Computed values

Compound	System	Functional	Remark	Cl 2p3/2 core-electron binding energy shift (ΔCEBE) relative to Cl bound to Al in an isolated AlCl3 molecule once the adsorbate-free substrate's work function is added [eV]
bare Ru(0001) slab	Cl atom (bonded to 3 Ru of the surface) of reacted AlCl3 (split into AlCl2 (on Ru) and Cl (on Ru)), adsorbate coverage of 0.99 per nm²	RPBE ΔSCF on r2SCAN+rVV10 geometries	not checked against measurements; other products may be lower	-2.60